Computed values

*RuCl4 + *AlH3 → *AlH3Cl + *RuCl3 on the mixed Al/Ru-terminated RuAl(110) surface by harmonic transition-state theory on RPBE//rev-vdW-DF2 (remark: only an estimate, as no saddle converged; further bonds break past the saddle) => common logarithm of the rate constant of the forward reaction in s⁻¹ per site, at 200 °C and unit coverages -0.2, common logarithm of the rate constant of the forward reaction in s⁻¹ per site, at 300 °C and unit coverages 2.1, common logarithm of the rate constant of the forward reaction in s⁻¹ per site, at 400 °C and unit coverages 3.7, lg(k_rev/s⁻¹) at 300 °C, site-normalised, unit coverages 6.1
dissociation of adsorbed CH3CH2OH into adsorbed CH2CH2OH and H on CH2CHCH2-precovered Ir(111) (2.9 CH2CHCH2 per nm²), 1.03 nm² cell by harmonic transition-state theory on RPBE//rev-vdW-DF2 (remark: the reactant is unbound in this method, so this means little) => log₁₀ of the forward rate constant kf (s⁻¹) at 200 °C -5.3, log₁₀ of the forward rate constant kf (s⁻¹) at 300 °C -2.4, log₁₀ of the forward rate constant kf (s⁻¹) at 400 °C -0.4
reaction Sc(Me-amd)Cp2* → ScCp2* + Me-amd* on Al/Sc-terminated Al3Sc(111) precovered with 6.9 H per nm², 2.03 nm² cell, Me-amd: N,N'-dimethylacetamidinate by harmonic transition-state theory on rev-vdW-DF2 (remark: this method missed its lab check on clean surfaces' barriers; the search may have missed a lower arrangement of the layer; only an estimate, as no saddle converged; may be too fast, as any rise to the separated fragments isn't counted; further bonds break past the saddle) => log₁₀ of the forward rate constant kf (s⁻¹) at 200 °C -0.5, log₁₀ of the forward rate constant kf (s⁻¹) at 300 °C 1.5, log₁₀ of the forward rate constant kf (s⁻¹) at 400 °C 2.8
reaction AlH(CH3)2* → AlH(CH3)* + CH3* on Al-terminated θ-CuAl2(001) precovered with 2.2 hfac per nm², 1.83 nm² cell, hfac: hexafluoroacetylacetonate by harmonic transition-state theory on optB88-vdW//rev-vdW-DF2 (remark: the same calculation in rev-vdW-DF2 missed its lab check on clean surfaces' barriers; the layer rearranges into a lower form than its reference; counts from the reactant's rearranged layer; the search may have missed a lower arrangement of the layer) => log₁₀ of the forward rate constant kf (s⁻¹) at 200 °C 10.4, log₁₀ of the forward rate constant kf (s⁻¹) at 300 °C 10.9, log₁₀ of the forward rate constant kf (s⁻¹) at 400 °C 11.2
the reaction CH2CCH* → CH2C* + CH* on Pt(111) by harmonic transition-state theory on rev-vdW-DF2 (remark: this method missed its lab check on barriers; the barrier may be far too high, as the top wasn't joined to the reactant; no saddle, as the path falls straight to the products) => log₁₀ of the forward rate constant kf (s⁻¹) at 200 °C 1.9, log₁₀ of the forward rate constant kf (s⁻¹) at 300 °C 3.8, log₁₀ of the forward rate constant kf (s⁻¹) at 400 °C 5.2, lg(k_rev/s⁻¹) at 300 °C, site-normalised, unit coverages -1.7
the reaction MoCp(CO)2(NO)* → Mo(CO)2(NO)* + (Cp)* on Mo(321) precovered with 6.6 CO per nm², 1.67 nm² cell by harmonic transition-state theory on RPBE//rev-vdW-DF2 (remark: the layer rearranges into a higher form than its reference, and a lower one may exist; only an estimate, as no saddle converged; may be too fast, as any rise to the separated fragments isn't counted) => log₁₀ of the forward rate constant kf (s⁻¹) at 200 °C -23.6, log₁₀ of the forward rate constant kf (s⁻¹) at 300 °C -17.1, log₁₀ of the forward rate constant kf (s⁻¹) at 400 °C -12.5, log10 of the reactive sticking coefficient at 300 °C, neglecting site blocking by the layer -25.5
the reaction CHNH2* → CNH2* + H* on Al-terminated NiAl(100) by harmonic transition-state theory on rev-vdW-DF2 (remark: this method missed its lab check on barriers) => log₁₀ of the forward rate constant kf (s⁻¹) at 200 °C 0.9, log₁₀ of the forward rate constant kf (s⁻¹) at 300 °C 3.2, log₁₀ of the forward rate constant kf (s⁻¹) at 400 °C 4.9, lg(k_rev/s⁻¹) at 300 °C, site-normalised, unit coverages 6.6
dissociation of adsorbed RhH(PF3)4 into adsorbed Rh(PF3)4 and H on NH-precovered Rh(111) (5.7 NH per nm²), 1.57 nm² cell by harmonic transition-state theory on rev-vdW-DF2 (remark: this method missed its lab check on clean surfaces' barriers; an adsorbed state may be short-lived; may be too fast, as any rise to the separated fragments isn't counted) => log₁₀ of the forward rate constant kf (s⁻¹) at 200 °C 12.3, log₁₀ of the forward rate constant kf (s⁻¹) at 300 °C 12.5, log₁₀ of the forward rate constant kf (s⁻¹) at 400 °C 12.6
elementary step SiH3CH3* → SiH2CH3* + H* on the Si-precovered (7.6 per nm²) Si-terminated IrSi(011) surface, axes b < a < c, 1.57 nm² cell by harmonic transition-state theory on rev-vdW-DF2 (remark: this method missed its lab check on clean surfaces' barriers) => log₁₀ of the forward rate constant kf (s⁻¹) at 200 °C 9.5, log₁₀ of the forward rate constant kf (s⁻¹) at 300 °C 9.8, log₁₀ of the forward rate constant kf (s⁻¹) at 400 °C 10.0, lg(k_rev/s⁻¹) at 300 °C, site-normalised, unit coverages 3.3, log₁₀ of the surface reaction probability per collision from the gas phase at 300 °C -1.9
the reaction CuH* + H* → Cu* + H2* on Al/Cu-terminated η2-CuAl(001) (axes b < c < a) by harmonic transition-state theory on optB88-vdW//rev-vdW-DF2 (remark: the same calculation in rev-vdW-DF2 missed its lab check on barriers; the saddle is only one stage's, and another may be higher; a lower minimum lies just before the saddle; DFT didn't follow the whole path) => common logarithm of the rate constant of the forward reaction in s⁻¹ per site, at 200 °C and unit coverages 2.8, common logarithm of the rate constant of the forward reaction in s⁻¹ per site, at 300 °C and unit coverages 4.6, common logarithm of the rate constant of the forward reaction in s⁻¹ per site, at 400 °C and unit coverages 5.9
SiHN(CH3)2(ads) → N(CH3)2(ads) + SiH(ads) on Mo/Si-terminated t-MoSi2(110) by harmonic transition-state theory on RPBE//rev-vdW-DF2 => log₁₀ of the forward rate constant kf (s⁻¹) at 200 °C 6.9, log₁₀ of the forward rate constant kf (s⁻¹) at 300 °C 8.1, log₁₀ of the forward rate constant kf (s⁻¹) at 400 °C 8.9, lg(k_rev/s⁻¹) at 300 °C, site-normalised, unit coverages 6.2
Al(CH3)2F(ads) → Al(CH3)2(ads) + F(ads) on Al-terminated Ni2Al3(10-11) by harmonic transition-state theory on optB88-vdW//rev-vdW-DF2 (remark: the same calculation in rev-vdW-DF2 missed its lab check on barriers) => log₁₀ of the forward rate constant kf (s⁻¹) at 200 °C 7.3, log₁₀ of the forward rate constant kf (s⁻¹) at 300 °C 8.3, log₁₀ of the forward rate constant kf (s⁻¹) at 400 °C 9.0, lg(k_rev/s⁻¹) at 300 °C, site-normalised, unit coverages 10.9, log₁₀ of the surface reaction probability per collision from the gas phase at 300 °C 0.0
reaction (Cp)* → cyclo[CCHCHCHCH]* + H* on Si-terminated NiSi2(111) precovered with 7.8 O per nm², 1.15 nm² cell by harmonic transition-state theory on r2SCAN+rVV10//rev-vdW-DF2 (remark: the same calculation in rev-vdW-DF2 missed its lab check on clean surfaces' barriers; the surface itself rearranges; the layer rearranges into a lower form than its reference; the layer has a lower arrangement that the search missed; counts from the reactant's rearranged layer; the search may have missed a lower arrangement of the layer; may include a further rebuilding of the surface; may be too fast, as any rise to the separated fragments isn't counted) => log₁₀ of the forward rate constant kf (s⁻¹) at 200 °C -3.6, log₁₀ of the forward rate constant kf (s⁻¹) at 300 °C -0.6, log₁₀ of the forward rate constant kf (s⁻¹) at 400 °C 1.5
reaction CH4* → CH3* + H* on Si-terminated MnP-type RhSi(011) (axes b < a < c) precovered with 8.8 CH3 per nm², 1.58 nm² cell by harmonic transition-state theory on RPBE//rev-vdW-DF2 (remark: the layer rearranges into a lower form than its reference; the layer has a lower arrangement that the search missed; the barrier may be too high, as the path starts above the reactants' lowest state; counts from the reactant's rearranged layer; the top may be too high, as its layer is in a higher form than the reactant's; the search may have missed a lower arrangement of the layer; the barrier may be too low, as DFT didn't follow the whole path) => log₁₀ of the forward rate constant kf (s⁻¹) at 200 °C -18.2, log₁₀ of the forward rate constant kf (s⁻¹) at 300 °C -13.4, log₁₀ of the forward rate constant kf (s⁻¹) at 400 °C -10.1
dissociation of adsorbed HCOOH into adsorbed CHOH and O on CH3-precovered Ru(0001) (5.9 CH3 per nm²), 1.02 nm² cell by harmonic transition-state theory on optB88-vdW//rev-vdW-DF2 (remark: the same calculation in rev-vdW-DF2 missed its lab check on clean surfaces' barriers) => log₁₀ of the forward rate constant kf (s⁻¹) at 200 °C 2.0, log₁₀ of the forward rate constant kf (s⁻¹) at 300 °C 3.7, log₁₀ of the forward rate constant kf (s⁻¹) at 400 °C 5.0
the reaction Hf(HN(CH3)2)(N(CH3)2)2CpN* → Hf(N(CH3)2)2CpN* + HN(CH3)2* on Hf/N-terminated HfN(100) by harmonic transition-state theory on RPBE//rev-vdW-DF2 (remark: the barrier may be far too high, as the path may not begin at the reactant's lowest pose) => log₁₀ of the forward rate constant kf (s⁻¹) at 200 °C 13.0, log₁₀ of the forward rate constant kf (s⁻¹) at 300 °C 13.1, log₁₀ of the forward rate constant kf (s⁻¹) at 400 °C 13.1, lg(k_rev/s⁻¹) at 300 °C, site-normalised, unit coverages 9.1